DFT results

Sr6Ag5Sn in #65 by r2SCAN meta-GGA => volume-specific absorption cross-section σ_abs/V of a small sphere in H₂O (400–700 nm) 35 μm²/μm³, volume-specific absorption cross-section σ_abs/V of a small sphere in H₂O (700–1350 nm) 7.5 μm²/μm³
Ba2Pt3CuSi4 in #115 by r2SCAN meta-GGA => volume-specific absorption cross-section σ_abs/V of a small sphere in H₂O (400–700 nm) 29 μm²/μm³, volume-specific absorption cross-section σ_abs/V of a small sphere in H₂O (700–1350 nm) 6.2 μm²/μm³
Ca3Hf2ZrP6 in #12 by r2SCAN meta-GGA => volume-specific absorption cross-section σ_abs/V of a small sphere in H₂O (400–700 nm) 17 μm²/μm³, volume-specific absorption cross-section σ_abs/V of a small sphere in H₂O (700–1350 nm) 3.6 μm²/μm³
monoclinic Ni4B3 by r2SCAN meta-GGA => volume-specific absorption cross-section σ_abs/V of a small sphere in H₂O (400–700 nm) 16 μm²/μm³, volume-specific absorption cross-section σ_abs/V of a small sphere in H₂O (700–1350 nm) 5.5 μm²/μm³
SrAg2Sn2 in #139 by r2SCAN meta-GGA => volume-specific absorption cross-section σ_abs/V of a small sphere in H₂O (400–700 nm) 16 μm²/μm³, volume-specific absorption cross-section σ_abs/V of a small sphere in H₂O (700–1350 nm) 12 μm²/μm³
CaIrIn5 in #123 by r2SCAN meta-GGA => volume-specific absorption cross-section σ_abs/V of a small sphere in H₂O (400–700 nm) 16 μm²/μm³, volume-specific absorption cross-section σ_abs/V of a small sphere in H₂O (700–1350 nm) 4.0 μm²/μm³
Ti2CuH2 in #139 by r2SCAN meta-GGA => volume-specific absorption cross-section σ_abs/V of a small sphere in H₂O (400–700 nm) 18 μm²/μm³, volume-specific absorption cross-section σ_abs/V of a small sphere in H₂O (700–1350 nm) 5.7 μm²/μm³
Rh3Si7 in Im-3m by r2SCAN meta-GGA => volume-specific absorption cross-section σ_abs/V of a small sphere in H₂O (400–700 nm) 5.4 μm²/μm³, volume-specific absorption cross-section σ_abs/V of a small sphere in H₂O (700–1350 nm) 1.6 μm²/μm³
Cu4Zn4Al in #139 by r2SCAN meta-GGA => volume-specific absorption cross-section σ_abs/V of a small sphere in H₂O (400–700 nm) 14 μm²/μm³, volume-specific absorption cross-section σ_abs/V of a small sphere in H₂O (700–1350 nm) 3.5 μm²/μm³
CaPt6B4 in #164 by r2SCAN meta-GGA => volume-specific absorption cross-section σ_abs/V of a small sphere in H₂O (400–700 nm) 19 μm²/μm³, volume-specific absorption cross-section σ_abs/V of a small sphere in H₂O (700–1350 nm) 8.6 μm²/μm³
SrZn5Ga7 in #44 by r2SCAN meta-GGA => volume-specific absorption cross-section σ_abs/V of a small sphere in H₂O (400–700 nm) 6.0 μm²/μm³, volume-specific absorption cross-section σ_abs/V of a small sphere in H₂O (700–1350 nm) 1.5 μm²/μm³
AgZn2Al6 in #15 by r2SCAN meta-GGA => volume-specific absorption cross-section σ_abs/V of a small sphere in H₂O (400–700 nm) 3.5 μm²/μm³, volume-specific absorption cross-section σ_abs/V of a small sphere in H₂O (700–1350 nm) 0.98 μm²/μm³
LaPdCuAs2 in #119 by r2SCAN meta-GGA => volume-specific absorption cross-section σ_abs/V of a small sphere in H₂O (400–700 nm) 18 μm²/μm³, volume-specific absorption cross-section σ_abs/V of a small sphere in H₂O (700–1350 nm) 6.7 μm²/μm³
Mg5In2 in #72 by r2SCAN meta-GGA => volume-specific absorption cross-section σ_abs/V of a small sphere in H₂O (400–700 nm) 7.2 μm²/μm³, volume-specific absorption cross-section σ_abs/V of a small sphere in H₂O (700–1350 nm) 2.2 μm²/μm³
ordered Hf0.25Zr0.75Si in #6 by r2SCAN meta-GGA => volume-specific absorption cross-section σ_abs/V of a small sphere in H₂O (400–700 nm) 14 μm²/μm³, volume-specific absorption cross-section σ_abs/V of a small sphere in H₂O (700–1350 nm) 4.9 μm²/μm³
Sr2MnFeO6 in #225 by r2SCAN+U => volume-specific absorption cross-section σ_abs/V of a small sphere in H₂O (400–700 nm) 10 μm²/μm³, volume-specific absorption cross-section σ_abs/V of a small sphere in H₂O (700–1350 nm) 24 μm²/μm³
SrCa2MgPd in #123 by r2SCAN meta-GGA => volume-specific absorption cross-section σ_abs/V of a small sphere in H₂O (400–700 nm) 50 μm²/μm³, volume-specific absorption cross-section σ_abs/V of a small sphere in H₂O (700–1350 nm) 7.1 μm²/μm³
LaCuON in P4/nmm by r2SCAN meta-GGA => volume-specific absorption cross-section σ_abs/V of a small sphere in H₂O (400–700 nm) 8.9 μm²/μm³, volume-specific absorption cross-section σ_abs/V of a small sphere in H₂O (700–1350 nm) 5.5 μm²/μm³
PdRhTiSe4 in Cm by r2SCAN meta-GGA => volume-specific absorption cross-section σ_abs/V of a small sphere in H₂O (400–700 nm) 18 μm²/μm³, volume-specific absorption cross-section σ_abs/V of a small sphere in H₂O (700–1350 nm) 5.3 μm²/μm³
Au4BiSb in #38 by r2SCAN meta-GGA => volume-specific absorption cross-section σ_abs/V of a small sphere in H₂O (400–700 nm) 14 μm²/μm³, volume-specific absorption cross-section σ_abs/V of a small sphere in H₂O (700–1350 nm) 4.2 μm²/μm³
Cu2InF8 in I422 by r2SCAN meta-GGA => volume-specific absorption cross-section σ_abs/V of a small sphere in H₂O (400–700 nm) 4.5 μm²/μm³, volume-specific absorption cross-section σ_abs/V of a small sphere in H₂O (700–1350 nm) 2.0 μm²/μm³
MgHf2Ti in P4/mmm by r2SCAN meta-GGA => volume-specific absorption cross-section σ_abs/V of a small sphere in H₂O (400–700 nm) 14 μm²/μm³, volume-specific absorption cross-section σ_abs/V of a small sphere in H₂O (700–1350 nm) 3.3 μm²/μm³
Sc2Ni in #189 by r2SCAN meta-GGA => volume-specific absorption cross-section σ_abs/V of a small sphere in H₂O (400–700 nm) 13 μm²/μm³, volume-specific absorption cross-section σ_abs/V of a small sphere in H₂O (700–1350 nm) 6.7 μm²/μm³
La2RhZn in #11 by r2SCAN meta-GGA => volume-specific absorption cross-section σ_abs/V of a small sphere in H₂O (400–700 nm) 17 μm²/μm³, volume-specific absorption cross-section σ_abs/V of a small sphere in H₂O (700–1350 nm) 5.8 μm²/μm³
LaCu6Ga6 in #71 by r2SCAN meta-GGA => volume-specific absorption cross-section σ_abs/V of a small sphere in H₂O (400–700 nm) 13 μm²/μm³, volume-specific absorption cross-section σ_abs/V of a small sphere in H₂O (700–1350 nm) 4.2 μm²/μm³
LaPdAg2 in #63 by r2SCAN meta-GGA => volume-specific absorption cross-section σ_abs/V of a small sphere in H₂O (400–700 nm) 22 μm²/μm³, volume-specific absorption cross-section σ_abs/V of a small sphere in H₂O (700–1350 nm) 6.0 μm²/μm³
Hf4TaN4 in #87 by r2SCAN meta-GGA => volume-specific absorption cross-section σ_abs/V of a small sphere in H₂O (400–700 nm) 17 μm²/μm³, volume-specific absorption cross-section σ_abs/V of a small sphere in H₂O (700–1350 nm) 3.7 μm²/μm³
Cu2Au8Ga in #12 by r2SCAN meta-GGA => volume-specific absorption cross-section σ_abs/V of a small sphere in H₂O (400–700 nm) 26 μm²/μm³, volume-specific absorption cross-section σ_abs/V of a small sphere in H₂O (700–1350 nm) 2.1 μm²/μm³
Ca2AgGa3Al4 in #115 by r2SCAN meta-GGA => volume-specific absorption cross-section σ_abs/V of a small sphere in H₂O (400–700 nm) 9.4 μm²/μm³, volume-specific absorption cross-section σ_abs/V of a small sphere in H₂O (700–1350 nm) 5.7 μm²/μm³
SrIrGa4 in #63 by r2SCAN meta-GGA => volume-specific absorption cross-section σ_abs/V of a small sphere in H₂O (400–700 nm) 17 μm²/μm³, volume-specific absorption cross-section σ_abs/V of a small sphere in H₂O (700–1350 nm) 4.0 μm²/μm³
β-Ti3Au in Pm-3n by r2SCAN meta-GGA => volume-specific absorption cross-section σ_abs/V of a small sphere in H₂O (400–700 nm) 18 μm²/μm³, volume-specific absorption cross-section σ_abs/V of a small sphere in H₂O (700–1350 nm) 2.8 μm²/μm³
NiRh5Zn6 in #71 by r2SCAN meta-GGA => volume-specific absorption cross-section σ_abs/V of a small sphere in H₂O (400–700 nm) 19 μm²/μm³, volume-specific absorption cross-section σ_abs/V of a small sphere in H₂O (700–1350 nm) 7.5 μm²/μm³